Simulation summary

Crystal & Space group & Case & Method & Remark & Result \\
\hline
BaSrPb$_{2}$Se$_{4}$ & P2/m & - & r2SCAN & - & orientationally averaged effective hole mass (harmonic average) 0.372 mₑ; polycrystalline shear modulus in the Voigt-Reuss-Hill approximation 25.89 GPa; E$_{Hill}$ 65.43 GPa; Voigt-Reuss-Hill Poisson ratio ν$_{VRH}$ 0.264; aggregate compressional wave velocity V$_P$ 3.594 km s⁻¹ \\
Y2Al3BN6 & R3 & - & r2SCAN & doubtful & orientationally averaged effective hole mass (harmonic average) 1.029 mₑ \\
cubic PdCs$_2$F$_6$ & Fm-3m & - & r2SCAN & doubtful & orientationally averaged effective hole mass (harmonic average) 6.122 mₑ \\
tetragonal Pb$_2$OPo & P4/nmm & - & r2SCAN & - & orientationally averaged effective hole mass (harmonic average) 0.212 mₑ \\
tetragonal HfCrF$_6$ & I4/mmm & - & N12 & doubtful & orientationally averaged effective hole mass (harmonic average) 2.650 mₑ \\
C₉H₈BrNS & P1̄, #2 & - & LDA & - & orientationally averaged effective hole mass (harmonic average) 2.780 mₑ \\
monoclinic SnBa$_2$Te$_3$ & C2/c & pressure: 4.5 GPa & LDA & doubtful & orientationally averaged effective hole mass (harmonic average) 0.416 mₑ \\
tetragonal Al$_2$CuAgS$_4$ & I-42m & biaxially strained by +1.5% in the (001) plane & SCAN & - & orientationally averaged effective hole mass (harmonic average) 0.736 mₑ \\
α-germanium selenide & Pnma & +0.75% strain applied along the [010] axis & TM & doubtful & orientationally averaged effective hole mass (harmonic average) 1.369 mₑ \\
SiCl4 & I-43m & at 1.5 GPa & r2SCAN+D3(BJ) & - & orientationally averaged effective hole mass (harmonic average) 1.580 mₑ \\
rhombohedral NiSrSb$_2$O$_6$ & R3 & - & HSE06 & doubtful & orientationally averaged effective hole mass (harmonic average) 1.531 mₑ \\
tetragonal SnCs$_2$Cl$_5$Br & I4mm & - & r2SCAN+D3(BJ) & doubtful & orientationally averaged effective hole mass (harmonic average) 1.490 mₑ \\
trigonal Zr$_2$Hf$_2$S$_7$Se & P3m1 & +2% strain applied along the [0001] axis & r2SCAN+D3(BJ) & - & orientationally averaged effective hole mass (harmonic average) 0.332 mₑ; strain energy 0.798 meV per atom; σ (uniaxial, tension positive) 0.638 GPa \\
triclinic C$_7$H$_3$ClN$_2$O$_2$ & P-1 & - & rVV10 & doubtful & orientationally averaged effective hole mass (harmonic average) 3.806 mₑ \\
rhombohedral Ni$_2$Ca$_3$O$_6$ & R-3c & - & PBEsol & doubtful & orientationally averaged effective hole mass (harmonic average) 3.831 mₑ \\
trigonal ZnCd$_5$SSe$_5$ & P3m1 & (0001) biaxial strain, ε$_∥$ = -3%, ε$_⊥$ = 0 & GLLB-SC & - & orientationally averaged effective hole mass (harmonic average) 0.315 mₑ \\